PBEsol gives ordered Mo₀.₅W₀.₅Au₄ [Cmmm] a θD from the mean sound velocity of 207.8 K.
N12 gives La₂ScAg [P4mm] a mean atomic volume of 28.1 Å3/atom.
PET-MAD-S 1.6 (machine-learned potential) gives Ga₃In₂As₄Sb [Cm] a softest optical mode frequency at q = 0 (negative if unstable) of 51.53 cm-1.
PBEsol predicts that YAgSe₂ [P3̄m1] has a computed direct gap Eg,dir of 1.193 eV.
Experimentally, unstrained MgTiO3 (geikielite (hexagonal), R-3) has a refractive index of 2.19 (mean index). PBEsol gives LiNbO3-type MgTiO3 [R3c] (+1% uniaxial strain along [11-20]) a softest optical mode frequency at q = 0 (negative if unstable) of 237.2 cm-1, a direction-averaged optical dielectric constant of 5.149 and an isotropically averaged refractive index n(λ → ∞) of 2.269.
HISS+SOC gives Y₂ZnNi₃ [R3̄m] a mean density of states in a window of roughly ±0.2 eV centred on EF of 0.427 states/eV per atom.
SevenNet-l3i5 (machine-learned potential) predicts that CdInNO [Pmc2₁] (on the lattice of ZnInNO) (remark: without LO-TO splitting) has a highest-frequency Γ mode without LO–TO splitting of 632 cm-1.
rev-vdW-DF2 gives K₂LiAlH₆ [Fm3̄m] a computed direct gap Eg,dir of 3.119 eV.